Task: estimate the SCAN+rVV10 result for B₃N₂P in Imm2, No. 44.
Answer: CBM effective mass 0.33 mₑ

Q: What does r2SCAN+SOC give for Ag4SnSb in P4/mmm (remark: doubtful)?
A: The density of states within about 0.2 eV of the Fermi energy is 0.329 states/eV per atom.

Q: What does vdW-DF-cx give for Cu₂InGa in P4/mmm, No. 123 (remark: doubtful)?
A: The average vF is 8.974 10⁵ m/s.

Q: What does GGA-PBEsol give for YIn₂ScO₆ in P1, No. 1 (remark: doubtful)?
A: The direction-averaged hole mass mh (harmonic mean) is 3.261 mₑ.

Task: estimate the GGA-PBEsol result for magnesium metaborate in Cccm, No. 66.
Answer: formation energy from the elements -2.46 eV atom⁻¹

Task: estimate the r2SCAN+D3(BJ) result for Be4Si3CN8 in C2 (remark: without LO-TO splitting).
Answer: ω_max(Γ) 1060 cm-1

Q: What does GGA-PBEsol give for PtAg3 in Pm-3m (at 2 GPa) (remark: doubtful)?
A: The density of states within about 0.2 eV of the Fermi energy is 0.300 states/eV per atom.

Task: estimate the SevenNet-l3i5 (machine-learned potential) result for PdAuSb₂ in P-3m1, No. 164 (remark: without LO-TO splitting).
Answer: ω_max(Γ) 145 cm-1

Task: estimate the r²SCAN result for Y₂In₃Ga₃P₈ in P3m1, No. 156.
Answer: V/N 24.9 A^3/atom

Q: What does PET-MAD-S 1.6 (machine-learned potential) give for Pb2SnSSe2 in P-3m1?
A: The C44 is 39.21 GPa, the VRH Poisson's ratio is 0.290, the longitudinal sound velocity vl (polycrystalline) is 3.430 km s⁻¹, the isotropic aggregate VS is 1.866 km s⁻¹ and the θD^el is 204.3 K.

Q: What does HSE03 give for Sc₂AsTe in C2/m, No. 12?
A: The V/N is 22.7 A^3/atom.

Task: estimate the GGA-PBEsol result for HgZnTe₂ in P3m1, No. 156.
Answer: calculated band gap 0.00 eV

Q: What does r²SCAN give for V₅Pb in Cmmm, No. 65 (remark: without LO-TO splitting)?
A: The ω_max(Γ) is 320 cm-1.

Task: estimate the LDA result for tin in Cmcm, No. 63.
Answer: density of states within about 0.4 eV of the Fermi energy 0.110 states/eV per atom

Task: estimate the rSCAN result for Ti₃Mo₂Zn in Cmmm, No. 65 (remark: doubtful: it includes the strain energy of another functional's geometry).
Answer: formation energy from the elements -0.17 eV atom⁻¹

Task: estimate the SCAN0 result for Ge2N2O in Imm2 (-0.8% biaxial strain in the (001) plane).
Answer: calculated band gap 5.28 eV